1. hydroxylated wurtzite ZnO(0001), with 5.6 bridging OH per nm², surface Zn atom (bonded to 3 O, and to N of the adsorbate; 1.1 Å below the adsorbate-free surface's top heavy atom; one of 2 alike) beside intact adsorbed Hf(NMe2)4, coverage 0.92 per nm²: HSE06 ΔSCF on r2SCAN+rVV10 geometries (remark: its lab check passed, but had no case like this; the slab has an unscreened polarization field; the slab's own field lowers the top's lines by roughly 0.2 eV against the substrate's; its calibration, in a metal, may not carry over; a bond of the surface opens) core-level Zn 2p3/2 binding energy (from the vacuum level of the adsorbate-free surface, calibrated to one measured line) 1024.17 eV